Computed values

According to r2SCAN with HSE06 band edges, antisite calcium on the titanium sublattice in CaTi2O5 (Pbam) (Wyck. 4h, x/a = 0.12, y/b = 0.64, z/c = 0.5) has a number of unpaired electrons in the +4 charge state of 2, a number of unpaired electrons in the +3 charge state of 1, a number of unpaired electrons in the -1 charge state of 1 and a number of unpaired electrons in the -2 charge state of 0.00.
At the r2SCAN+rVV10 with HSE06 band edges level, a fluorine dopant on a selenium site in Zn2SnSe4 (I-4) shows a number of unpaired electrons in the +1 charge state of 0.00, a number of unpaired electrons in the 0 charge state of 1 and a number of unpaired electrons in the -1 charge state of 0.00.
According to r2SCAN+rVV10 with HSE06 band edges, a carbon dopant on an arsenic site in K2LiInAs2 (Cmce) (8e site (0.25, 0.4, 0.25)) has a number of unpaired electrons in the +1 charge state of 2, a number of unpaired electrons in the 0 charge state of 1 and a number of unpaired electrons in the -1 charge state of 0.00.
At the r2SCAN with HSE06 band edges level, an aluminum dopant on a titanium site in Ba2TiSnO6 (Fm-3m) shows a number of unpaired electrons in the +1 charge state of 0.00, a number of unpaired electrons in the 0 charge state of 1 and a number of unpaired electrons in the -1 charge state of 0.00.
At the r2SCAN with HSE06 band edges level, a hydrogen interstitial in YF3 (P6_3/m) shows a number of unpaired electrons in the +1 charge state of 0.00, a number of unpaired electrons in the 0 charge state of 1 and a number of unpaired electrons in the -1 charge state of 0.00.
According to r2SCAN with HSE06 band edges, a vacancy on the hafnium sublattice in cubic HfV2O7 (Pa-3) has a number of unpaired electrons in the +3 charge state of 1, a number of unpaired electrons in the +1 charge state of 1, a number of unpaired electrons in the 0 charge state of 0.00, a number of unpaired electrons in the -1 charge state of 1, a number of unpaired electrons in the -2 charge state of 0.00 and a number of unpaired electrons in the -4 charge state of 0.00.
According to r2SCAN with HSE06 band edges, an antimony dopant on a tellurium site in ordered BeTe0.75Se0.25 (P-4m2) (crystallographic site 1a located at 0, 0, 0) has a number of unpaired electrons in the 0 charge state of 1 and a number of unpaired electrons in the -1 charge state of 0.00.
According to r2SCAN with HSE06 band edges, an aluminum dopant on a germanium site in CaZrGeO5 (P-1) has a number of unpaired electrons in the +2 charge state of 1, a number of unpaired electrons in the +1 charge state of 0.00, a number of unpaired electrons in the 0 charge state of 1 and a number of unpaired electrons in the -1 charge state of 0.00.
According to r2SCAN with HSE06 band edges, a nitrogen dopant on an oxygen site in AgInW2O8 (P2/c) (4g site at (0.38, 0.12, 0.9)) has a number of unpaired electrons in the +1 charge state of 0.00, a number of unpaired electrons in the 0 charge state of 1 and a number of unpaired electrons in the -1 charge state of 0.00.
According to r2SCAN with HSE06 band edges, N on O's site in Dy2OS2 (P21/c) has a number of unpaired electrons in the +3 charge state of 0.00, a number of unpaired electrons in the +2 charge state of 1, a number of unpaired electrons in the +1 charge state of 0.00 and a number of unpaired electrons in the -1 charge state of 0.00.
According to r2SCAN with HSE06 band edges, interstitial W in Y2WO6 (P212121) (remark: further charges may be stable; From another starting structure this defect rearranged the whole cell, so a lower form exists, its energies are upper limits, and its levels may be wrong) has a number of unpaired electrons in the +6 charge state of 0.00, a number of unpaired electrons in the +5 charge state of 1, a number of unpaired electrons in the +2 charge state of 0.00, a number of unpaired electrons in the +1 charge state of 1 and a number of unpaired electrons in the 0 charge state of 0.00.
According to r2SCAN with HSE06 band edges, a fluorine dopant on an oxygen site in ZnZrNb2O8 (P2) (2e site (0.28, 0.8, 0.81)) has a number of unpaired electrons in the +1 charge state of 0.00, a number of unpaired electrons in the 0 charge state of 1 and a number of unpaired electrons in the -1 charge state of 0.00.
At the r2SCAN+rVV10 with HSE06 band edges level, antisite germanium on the selenium sublattice in Sc2GeSe4 (Fd-3m) shows a number of unpaired electrons in the +1 charge state of 1, a number of unpaired electrons in the 0 charge state of 0.00, a number of unpaired electrons in the -1 charge state of 1 and a number of unpaired electrons in the -2 charge state of 0.00.
At the r2SCAN+rVV10 with HSE06 band edges level, a vacancy on the silicon sublattice in InSiSe3 (P-31m) (remark: further charges may be stable) shows a number of unpaired electrons in the +2 charge state of 0.00, a number of unpaired electrons in the +1 charge state of 1, a number of unpaired electrons in the 0 charge state of 0.00 and a number of unpaired electrons in the -2 charge state of 0.00.
According to r2SCAN with HSE06 band edges, a native niobium interstitial in Mg4Nb2O9 (P-3c1) has a number of unpaired electrons in the -1 charge state of 0.00.
At the r2SCAN+rVV10 with HSE06 band edges level, antisite selenium on the cadmium sublattice in wurtzite CdSe (P6_3mc) (remark: further charges may be stable) shows a number of unpaired electrons in the +2 charge state of 0.00, a number of unpaired electrons in the +1 charge state of 1, a number of unpaired electrons in the 0 charge state of 0.00 and a number of unpaired electrons in the -2 charge state of 0.00.